First-principles data

Al(CH3)* on Al/Rh-terminated RhAl(110) | rev-vdW-DF2 | minimum bond length from adsorbed-species aluminum to surface rhodium 2.46 Å | shortest bond between an Al atom of the adsorbate and an Al atom of the surface 2.91 Å | d_Al–C of the adsorbed species 1.95 Å | d_C–H of the adsorbed species 1.10 Å
Al(acetylacetonato)(CH3) on a (211)-oriented Rh substrate, acac: acetylacetonate | rev-vdW-DF2 | minimum bond length from adsorbed-species aluminum to surface rhodium 2.45 Å | minimum bond length from adsorbed-species carbon to surface rhodium 2.14 Å | minimum bond length from adsorbed-species oxygen to surface rhodium 2.19 Å | d_Al–C of the adsorbed species 2.27 Å | longest C-C bond length in the adsorbate 1.50 Å | longest Al-O bond length in the adsorbate 1.90 Å